VMoS4 (#187) by HSE → magnetic moment per atom 0.17 μB per atom
MoTeSe, 2D sheet, in the unit cell of SnTeSe by GGA-PBEsol → magnetic moment per atom 0.58 μB per atom